Calculated properties

orthorhombic LaOS (#64); r2SCAN + spin-orbit coupling; undoped Seebeck coefficient (a, 900 K) -728 μV/K; undoped Seebeck coefficient (b, 900 K) -72 μV/K; undoped Seebeck coefficient (c, 900 K) -91 μV/K
tetragonal AgIn5Se4S4 (#111); r2SCAN + spin-orbit coupling (remark: The undoped crystal's own electrons and holes change the coefficient by 10 μV/K or more up to 10¹⁸ per cm³ at 600 K and up to 10¹⁹ at 900 K, and the second set's often at heavier doping and lower temperature too. Those values, of which some even have their sign reversed, hang on the gap, and on giving electrons and holes the same relaxation time. r2SCAN usually makes a gap too narrow. HSE06 gives these bands a gap of 1.21 eV); undoped Seebeck coefficient (a, 600 K) -289 μV/K; undoped Seebeck coefficient (a, 900 K) -176 μV/K; undoped Seebeck coefficient (c, 600 K) -575 μV/K; undoped Seebeck coefficient (c, 900 K) -400 μV/K
anti-Ruddlesden-Popper Sr4P2O; r2SCAN + spin-orbit coupling; undoped Seebeck coefficient (a, 900 K) -543 μV/K; undoped Seebeck coefficient (c, 900 K) -368 μV/K
tetragonal CsAgCl3 (#139); r2SCAN + spin-orbit coupling (remark: The undoped crystal's own electrons and holes change the coefficient by 10 μV/K or more up to 10²¹ per cm³ at 300 K, up to 10²¹ at 600 K and up to 10²¹ at 900 K, and the second set's often at heavier doping and lower temperature too. Those values, of which some even have their sign reversed, hang on the overlap, and on giving electrons and holes the same relaxation time. r2SCAN can close a real gap. HSE06 gives these bands no gap); undoped Seebeck coefficient (a, 300 K) -11 μV/K; undoped Seebeck coefficient (a, 600 K) -20 μV/K; undoped Seebeck coefficient (a, 900 K) -19 μV/K; undoped Seebeck coefficient (c, 300 K) 2 μV/K; undoped Seebeck coefficient (c, 600 K) 2 μV/K; undoped Seebeck coefficient (c, 900 K) 3 μV/K